tetragonal NiRu2B2 (P4/mbm), neutral H(i), 40-atom cell, from the pure elements | GGA-PBEsol | E_form 0.37 eV
hexagonal SnAlTi4C2 (P-6m2), neutral Ti(Sn), 32-atom cell, from the pure elements | r2SCAN meta-GGA | E_form 1.00 eV
Rb2KAg3Sb2 (R-3m), neutral Rb-on-K antisite, 32-atom cell, from the pure elements | HSE06 hybrid DFT (remark: doubtful: it includes the strain energy of another functional's geometry) | E_form -0.09 eV
monoclinic AlTlI4 (P2_1/c), neutral He(i), 24-atom cell, from the pure elements | WC (remark: doubtful: it includes the strain energy of another functional's geometry) | E_form 0.05 eV
CuGa5O8 (F-43m), neutral Ga vacancy (6-fold site), 28-atom cell, from the pure elements | SevenNet-l3i5 (machine-learned potential) | E_form 4.03 eV
tetragonal Al3MoSc4 (I4/mmm), neutral v(Sc), 32-atom cell, from the pure elements | DFT-LDA (remark: doubtful: it includes the strain energy of another functional's geometry) | E_form 3.38 eV
CaBe2Ge2-type Ni2CeAs2, neutral v(Ni) (5-fold site), 30-atom cell, from the pure elements | MACE-MPA-0 (machine-learned potential) | E_form 0.72 eV
cubic Pt7Sc (Fm-3m), neutral O(i), 32-atom cell, Pt-rich | r2SCAN meta-GGA | E_form 0.78 eV
monoclinic Al3Cu7Ca2 (P2/m), neutral Al(Cu) (site 1 of 5), 24-atom cell, from the pure elements | vdW-DF-cx (remark: doubtful: it includes the strain energy of another functional's geometry) | E_form -0.39 eV
tetragonal BiPd9V2 (P4/mmm), neutral Va(Pd) (site 4 of 4), 24-atom cell, from the pure elements | GGA-PBEsol | E_form 1.33 eV
cubic Hf3La2O9 (I23), neutral v(O) (site 2 of 2), 28-atom cell, from the pure elements | r2SCAN+rVV10 | E_form 6.08 eV
AlSbSe4 (C2/m), neutral Se vacancy (next to 2 Al and 1 Sb), 36-atom cell, from the pure elements | r2SCAN+D3(BJ) (remark: doubtful: it includes the strain energy of another functional's geometry) | E_form 0.06 eV